First-principles data

| crystal | system | functional | remark | result |
|---|---|---|---|---|
| In(acac)3 adsorbed on hydroxylated bixbyite In2O3(111), with 3.4 bridging OH per nm² | coverage 0.56 per nm², intact | rev-vdW-DF2//r2SCAN+rVV10 | not checked against measurements; partly dissociated, with a bond stretched by over 18%; a bond of the surface opens | binding energy to the surface (negative if bound) -1.68 eV |
| (2,4-dimethylpentadienyl)(ethylcyclopentadienyl)ruthenium adsorbed on bare β-Mo2N(001) | not dissociated, surface concentration 0.69E14 cm-2 | vdW-DF2 | the same calculation in r2SCAN+rVV10 missed its lab check; partly dissociated, with a bond stretched by over 18%; the surface is metastable, as it has a lower form | binding energy to the surface (negative if bound) -2.47 eV |
| Mo(PF3)6 adsorbed on Si-terminated tetragonal MoSi2(112) precovered with 19.4 Mo per nm² | 1.65 nm² cell | r2SCAN+rVV10//rev-vdW-DF2 | the same calculation in rev-vdW-DF2 missed its lab check on clean surfaces | ΔE_ads (negative for stable adsorption) -1.20 eV |
| Rh(CH2CHCH2)3 adsorbed on Rh(111) with a precoverage of 1.9 CH2CHCH2 nm⁻² | surface cell area 1.57 nm² | RPBE//rev-vdW-DF2 | the same calculation in rev-vdW-DF2 missed its lab check on clean surfaces | ΔE_ads (negative for stable adsorption) 1.03 eV |